DFT results

Formula & Symmetry & Theory & Spin contribution to the Ce magnetic moment [μ_B] & observed \\
\hline
CeCu2Si2 & I4/mmm & revPBE+D3 & 0.00 & ordered moment 0.1 μB (ThCr2Si2 type, for Ce, A-type, slight Si excess, spin-density wave, approximate) \\
CeRu4Sb12 & Im-3 & RPBE & 0.77 & - \\
Ce₇Ni₃ & P6₃mc, #186 & r2SCAN+D4 & 0.86 & - \\
cerium hexaboride (CeB₆) & Pm3̄m, #221 & PBE0 & 0.98 & ordered moment 0.7 μB (CaB6 type, for Ce, 1.3 K) \\